Calculated properties

HgMnH6 in C2/m by r2SCAN+rVV10 → E_form 0.4 eV per atom
Pt5PdZn4 in P4/mmm by PET-OMat-S (machine-learned potential) → E_form -0.5 eV per atom